Simulation summary

| compound | symmetry | case | theory | remark | result | experiment |
|---|---|---|---|---|---|---|
| elementary step AlH2F* + * → AlHF* + H* on Mo(110) | - | - | harmonic transition-state theory on rev-vdW-DF2 | this method missed its lab check on barriers | 200 °C forward rate constant, log10(k/s⁻¹) 12.7; 300 °C forward rate constant, log10(k/s⁻¹) 12.7; 400 °C forward rate constant, log10(k/s⁻¹) 12.7; log10(k_rev/s⁻¹) at 300 °C, per site at unit coverages 11.3; base-10 logarithm of the reactive sticking coefficient at 300 °C 0.0 | - |
| single W adatom on C-covered Ru(0001) (θ_C = 0.25 ML) | - | - | r2SCAN+rVV10 | the added element's arrangement is assumed | distance to the closest C atom at the transition state for the easiest surface hop 2.01 angstrom; Δz from the clean surface's topmost atom, at the saddle point of the hop with the lowest activation energy 0.80 angstrom; Bader partial charge at the lowest-barrier hop's transition state 0.84 e; abs(ms) of the adatom from Hirshfeld partitioning, saddle point of the lowest-barrier hop 0.00 μ_B | - |
| S substituting for Mo at the coincidence interface of tetragonal MoSi2(110) with Si-terminated 3C-SiC(111) | - | substituting on the most open Mo site, one solute atom per 0.71 nm², matched at 4:9 surface cells, rotated by 0.1°, SiC strained by -2% and -2.3% | r2SCAN | not checked against measurements; an idealized interface, with no sites tried inside the SiC; the solute relaxes over 1 Å off that site | segregation energy relative to a substitutional site in bulk MoSi2 (negative = favorable segregation) -4.19 eV | - |
| SnO2 (space group P42/mnm) with 2.08% of the Sn atoms replaced by Sb (5.7×10²⁰ cm⁻³) | - | periodic array of neutral dopants, at the undoped r2SCAN lattice, site symmetry mmm | r2SCAN | not checked against measurements | mean nearest-neighbour distance of antimony 2.003 angstrom; distance from Sb to its closest neighboring atom 2.000 angstrom; largest distance from Sb to a nearest neighbor 2.005 angstrom; displacement of the Sb atom from its ideal lattice site 0.00 angstrom; average distance from the original host atom to its nearest neighbors before substitution 2.064 angstrom | - |
| extra Ru atom in hydrogenated amorphous silicon carbide (SiC:H) with 42% H | - | charge +1 e, most stable site in each amorphous cell, cell-averaged | r2SCAN | this method missed its lab check; the glass is a bond-switching model | nearest-neighbor distance of Ru 1.67 angstrom | - |
| amorphous InGaZnO4 of low density (4.75 g/cm³) | - | O atom (bonded to 1 Ga and 2 Zn; 2.89 Å from the defect) at an O vacancy holding one H (charge -1; as H on metal; the missing O was bonded to 2 In and 1 Ga; nearest metals Ga at 1.7 Å, In at 1.9 Å, Ga at 3.3 Å, Zn at 3.6 Å and In at 3.7 Å) | r2SCAN | such values missed their lab check; a learned potential made the glass; it may ionize in a larger cell; metals trap two of the electrons, and in HSE06 such forms are almost never as stable as charge +1 | C_Q(¹⁷O) 4.96 MHz; η (EFG) 0.42 | - |
| clean Si(001)-(2×1) surface | - | reaction SiH4(g) → SiH3* + H* (dissociative adsorption) at the two atoms of one dimer (bare Ge and bare Ge), 2.36 nm² supercell | r2SCAN+rVV10 | - | ZPE correction to the activation barrier, relative to the adsorbed state -0.05 eV; zero-point energy correction to the transition-state energy relative to the separated reactants -0.01 eV; zero-point vibrational energy (ZPVE) correction to the adsorption energy of the reactant before it reacts 0.04 eV; change in zero-point energy from the separated reactants to the product 0.04 eV | - |
| Hf0.5Zr0.5O2:Y,Gd (P21/c monoclinic), Y on 6.25% and Gd on 6.25% of cation sites, compensating vacancies on 3.12% of O sites | - | relaxed lattice parameters and positions (zero stress), one Hf14Zr14Y2Gd2O62 SQS, no configurational averaging | HSE06 on r2SCAN+rVV10 geometries | not checked against measurements | ΔE relative to the polar Pca2_1 phase -39.3 meV per formula unit | - |
| a C dangling bond (backed by three C, a C on a Si site of the top layer) with N in place of the C near the interface of SiO2 on the polar faces of 4H-SiC (model 4) | - | 1.1 Å into the 4H-SiC from interface 1, the Si face, (0001), of 4H-SiC against SiO2 | HSE06 | one site in one model | total spin magnetic moment (q = 0) 0.00 μ_B; length of the shortest bond formed by the N atom, with C, charge state 0 1.565 angstrom; intrinsic atomic orbital (IAO) partial charge of N in charge state 0 -0.25 e | - |
| hafnium oxide | Pca21 | N replacing O, lowest-energy configuration for each charge state | r2SCAN | not checked against measurements | charge-state +1 relaxation volume, Fermi level pinned to the valence band edge 4.7 Å³; V_rel (q = +1, EF = CBM) 6.5 Å³; formation energy shift per percent of tensile biaxial (001) strain, q = +1, at EF = EV -46 meV/%; formation energy change per unit tensile strain under [100] uniaxial stress, q = +1, EF at the valence band maximum 25 meV/% | - |
| In-Ga-Zn oxide (amorphous, 1:3:2 metal atomic ratio) | - | O atom (bonded to 1 In and 2 Ga; 2.78 Å from the defect) at interstitial H (charge -1; as H on metal; nearest metals Zn at 1.9 Å, In at 1.9 Å, Ga at 2.6 Å, In at 2.8 Å and Zn at 2.8 Å) | r2SCAN | not checked against measurements; a learned potential made the glass; usually not the lowest form at this charge; includes a lasting rearrangement of the glass; without the cell's charged background, about 0.2 eV higher per unit of positive charge; with the core hole its sign may differ | ΔEB(O 1s, initial state) with respect to the pristine-film O average -0.78 eV; ΔEB(O 1s, initial state) with respect to the same site in the defect-free cell -0.04 eV | - |
| amorphous Si3N4 with surface densities of 4.3 NH2 and 4.3 NH per nm² | - | RuO4 adsorbed on a full inhibitor layer of butanoic acid (bound by nPrCOOH + NH2* → C4H7O2* + NH3; 4.3 per nm²), surface cell area 1.16 nm² | transition-state theory on r2SCAN+rVV10 | not checked against measurements; one patch of a glass that a learned potential made; the slab has a lower form; with estimated vibrations | Arrhenius E_des for intact molecular desorption at 250 °C 0.48 eV; log10 of the pre-exponential factor for molecular desorption in s⁻¹ at 250 °C 15.4; log10 k_des (k_des in s⁻¹) for desorption of the intact molecule at 150 °C 9.7; log10 k_des (k_des in s⁻¹) for desorption of the intact molecule at 250 °C 10.8; log10 k_des (k_des in s⁻¹) for desorption of the intact molecule at 350 °C 11.5 | - |
| oxygen vacancy (V_O) close to the interface between amorphous Al2O3 and amorphous InGaZnO4 | - | z = 2.0 Å into a-Al2O3 (z = 0 at interface 2), bonding neighbors: 2 Al, EF = 0 at the a-InGaZnO4 VBM, O2 molecules as chemical potential reference | HISS | one site in one model; not converged with the cell's size; a lower structure may be missing; not checked against measurements | defect formation energy in charge state +2 -2.73 eV | - |
| gaseous PtI2⁺ | - | doublet, cation of: platinum diiodide | ωB97X-D3(BJ) | the ion may have a lower form | Hirshfeld partial charge on platinum 0.43 e; min. signed Hirshfeld charge on one I atom 0.19 e; maximum Hirshfeld atomic charge q_max(I) 0.38 e; unpaired spin population on platinum from Hirshfeld analysis 0.36; lowest Hirshfeld spin population on a single I atom 0.09; highest iodine atomic spin population (Hirshfeld) 0.55 | - |
| a-Ta2O5 (4.7 OH/nm²) | - | reaction Ru(tmm)(CO)3 → Ru(tmm)(CO)2* + CO (Ru(tmm)(CO)3 = tricarbonyl(trimethylenemethane)ruthenium) at a full inhibitor layer of butanethiol (bound by BuSH + OH* → C4H9S* + H2O; 3.1 per nm²), less one molecule per cell,, surface cell area 1.27 nm² | ωB97M-V//r2SCAN+rVV10 | not checked against measurements; one patch of a glass that a learned potential made; the slab has a lower form | energy change of reaction from isolated reactants to adsorbed products 0.43 eV; reaction energy from the separated reactants to the separated products 0.72 eV | - |
| amorphous In-Ga mixed oxide with a molar In-to-Ga ratio of 3:1 | - | O atom (bonded to 3 In and 1 Ga; 3.95 Å from the defect) at interstitial H (charge -1; as H on metal; nearest metals In at 1.8 Å, In at 1.9 Å, Ga at 2.8 Å, Ga at 3.2 Å and In at 3.5 Å) | r2SCAN | not checked against measurements; a learned potential made the glass; usually not the lowest form at this charge; without the cell's charged background, about 0.2 eV higher per unit of positive charge; with the core hole its sign may differ | ΔEB(O 1s, initial state) with respect to the pristine-film O average 0.31 eV; ΔEB(O 1s, initial state) with respect to the same site in the defect-free cell 0.05 eV | - |
| indium phosphide | F-43m | Bi_P at the (110) APB, translated along the interface relative to the ideal geometry, total charge 0 | r2SCAN | not checked against measurements; the reference site may not be converged | E_seg at the site nearest the fault plane, negative for binding -0.248 eV | - |
| tungsten | Im-3m | W-site Mo at an edge dislocation with b ∥ ⟨100⟩, b = ⟨100⟩, ξ ∥ ⟨011⟩, (011) glide plane, defect repeated periodically every 8.9 Å along the line | PBEsol | - | shortest bond length of Mo at the dislocation core 2.53 angstrom; net charge of Mo at the dislocation core from Löwdin population analysis 0.13 e; lowest-energy site to core center distance 1.8 angstrom; excess Voronoi volume of its most stable site in the clean dislocation core 24.5 % | - |
| diamond-cubic germanium | Fd-3m | Pt at a substitutional site | DD-RSH-CAM | an unsure finite-size correction; spin-orbit coupling matters here, and is left out; less sure for a partly filled d or f shell; this method missed its lab check | charge-state transition level (0/-) referenced to the VBM 0.48 eV; charge-state transition level (0/-) under the CBM 0.23 eV | Ge (Fd-3m): defect level above the valence band = 0.04 eV (for Pt, acceptor, first of three levels), defect level below the conduction band = 0.2 eV (for Pt, acceptor) |
| platinum silicide | Pnma | freestanding 0.62-nm-diameter nanowire oriented along the [001] direction, 12-atom Pt6Si6 repeat unit | r2SCAN | - | N_broken/N_bulk for bonds no longer than 2.9 Å in the ideal cut 42 %; share of atoms with fewer nearest neighbours than in the bulk (ideal cut) 100 % | - |
| monoclinic zirconia | P21/c | complex of Si replacing Zr and the O self-interstitial, charge 0, at a 3-fold site of O, C1 symmetry, local vibrational mode: the highest of 2, mainly a stretch of O-O | r2SCAN | the structure may be metastable in r2SCAN | proportion of the vibrational mode's kinetic energy localised on the oxygen of the defect 0.53; normalised kinetic energy distribution (KED) weight in the mode for a neighbouring O atom 1.45 Å away from the defect's O 0.39; mode kinetic energy fraction on O at 1.66 Å from the defect's Si 0.05 | - |
| amorphous Al2O3 with 7.2 OH per nm² | - | Cl atom (bonded to Ge; Cl-Ge 2.13 Å; one of 3 alike) of intact adsorbed GeCl4, coverage 0.90 per nm² | PBEsol ΔSCF on r2SCAN+rVV10 geometries | its lab check passed, but had no case like this; one small patch, and a learned potential made the glass; the surface is metastable, as it has a lower form; a bond of the surface opens | Cl 2p3/2 binding energy (referenced to the vacuum level of the adsorbate-free surface, calibrated to one measured line) 204.47 eV | - |
| single Ni adatom on uncoated AlN(10-10) | - | - | r2SCAN+rVV10 | functionals disagree on its spin | shortest adatom–N bond length at the global-minimum site 2.05 angstrom; vertical distance above the outermost atom of the clean surface, at the minimum-energy site 1.36 angstrom; net atomic charge from Bader analysis at the most stable site -0.06 e; adatom local spin magnetic moment, magnitude, by Hirshfeld analysis at the energetically most favorable site 1.42 μ_B | - |
| SiO2 glass of ordinary density modelled by the bond-switching method | - | one H2 molecule, at the bottleneck of one simulation cell, within a ring of 9 Si and 9 O, centered 2.13 Å from the nearest atom of the unperturbed glass, shortest contact H···O 2.24 Å | transition-state theory on r2SCAN+rVV10 | this method missed its lab check on average over such films; the glass is a bond-switching model; uncertain by an order of magnitude or more; this model of silica is too open, and so too permeable | log10 of that cell's dilute-gas permeability in mol/(m s Pa) at 25 °C -21.1; log10 of that cell's dilute-gas permeability in mol/(m s Pa) at 200 °C -18.0; log10 of that cell's dilute-gas permeability in mol/(m s Pa) at 400 °C -16.4; log10 of that cell's dilute-gas permeability in mol/(m s Pa) at 900 °C -14.7 | - |